Formula; Symmetry; Case; Method; Remark; Result
TaWMoP3; R3; Cr substituting for W, 1 in 4; HSE06; -; substitution energy 1.28 eV
Ta6GaSb; Pm-3, no. 200; -; PBEsol; -; density of states within about 0.4 eV of the Fermi level 0.971 states/eV per atom
KAuS3; C2/c, no. 15; potassium-site cesium, 1 out of 6; HSE06; -; "theoretical widest gap near the Fermi level 2.801 eV; theoretical gap between filled and empty levels 2.801 eV"
Ru3GaAl2; Cmmm, no. 65; (010) slab, 6.3 Å slab; HSE06; doubtful: it includes the strain energy of another functional's geometry; surface energy 2.48 J/m2
Sn2PtS5Se; Cm, no. 8; 2D sheet, thickness of 2 layers; MS-B86bl; doubtful; electron affinity 4.46 eV
SrMoNiP2; I-4m2, no. 119; neutral interstitial carbon atom, 25-site supercell, all Δμ = 0 relative to the elemental phases; r²SCAN; -; defect formation energy 1.06 eV
MnIrCoGe; F-43m, no. 216; germanium-site tin, with 25% tin; PBEsol; -; "density of states within about 0.4 eV of the Fermi level 0.392 states/eV per atom; spin polarisation near the Fermi level 48.04 %; net spin moment of the cell 20 μB; largest spin moment on one atom 3.401 μB"
Co3Si; P6_3/mmc, no. 194; cobalt-site rhenium, 1 out of 18; HSE06; doubtful: it includes the strain energy of another functional's geometry; substitution energy 0.06 eV
wolframite-type scandium niobate; P2/c, no. 13; (010) slab, 17.0 Å slab; PBEsol; -; electron affinity 3.45 eV
MnAu2Al; P6_3/mmc, no. 194; neutral interstitial oxygen atom, 32-atom simulation cell; r²SCAN; doubtful; net spin moment of the cell 34.37 μB
GaAl5P2As4; P3m1; neutral Ga-on-Al antisite (site 4 of 5), 48-atom cell; HSE06; -; "theoretical widest gap near the Fermi level 2.016 eV; theoretical gap between filled and empty levels 2.016 eV"
Mo4S2Se3Te3; P1, no. 1; tellurium-site arsenic (site 3 of 3), 1 out of 6; r²SCAN+D3(BJ); -; substitution energy 0.73 eV
Cs2KRbTe6; Cm; -; LDA; doubtful: it includes the strain energy of another functional's geometry; energy of formation -0.70 eV/atom
Ti3Ni4; R-3; Si substituting for Ti, 1 in 12; PBEsol; -; density of states within about 0.4 eV of the Fermi level 0.842 states/eV per atom
Na4AgI5; R-3m, no. 166; -; PBEsol; -; theoretical smallest direct gap 2.494 eV
Fe5Ir; Cmmm, no. 65; (100) slab, 4.0 Å slab; HSE06; -; work function 4.89 eV
MoPd2Au2; P-3m1, no. 164; (10-10) slab, 7.2 Å slab; vdW-DF3-opt2; -; work function 5.21 eV
Cd3ZnHg2O6; C2/m, no. 12; -; PBEsol; doubtful; "mean electronic relative permittivity 6.497; long-wavelength refractive index (mean over directions) 2.549"
Ca5Pd2; C2/c, no. 15; -; r²SCAN-L; -; density of states within about 0.4 eV of the Fermi level 0.606 states/eV per atom
Ca2RhPdN; P4/mmm, no. 123; neutral calcium on the palladium site, 40-atom simulation cell; optPBE-vdW; doubtful: the average over energy may be far from the value at the Fermi level itself, and can even change the other way; density of states within about 0.4 eV of the Fermi level 0.414 states/eV per atom
Co6Pd; I4/mmm, no. 139; -; MEAM (force field); -; lowest optical phonon at the zone centre (negative if imaginary) 85.08 cm⁻¹
YTi2Rh2; I4/mmm; -; PBEsol; without LO-TO splitting; top optical phonon 288 cm-1
LaBiO2Se; P2_1/m, no. 11; -; SevenNet-0 (machine-learned potential); -; energy of formation -2.06 eV/atom
Pd2AuCuSn4; -; thin film exposing the (10-10) face, thickness ≈ 11 Å; HSE06; -; theoretical band gap 0.00 eV